Calculated properties

Q: What does PET-OMat, on slabs that it relaxed and DFT didn't give for CaSiO2(OH)2 [Cc, monoclinic]?
A: The mean surface energy γ of the equilibrium morphology, with slab geometries optimised by an ML potential alone is 0.55 J m-2, the surface area contribution of the main facet family to the equilibrium morphology (slabs optimised with an ML potential alone) is 28 %, the equilibrium crystal shape (ECS) flatness with MLFF-only slab relaxation is 1.66, the Wulff shape elongation (slabs relaxed with an MLIP only) is 1.03 and the equilibrium morphology sphericity from slabs optimized solely with a machine learning force field is 0.88.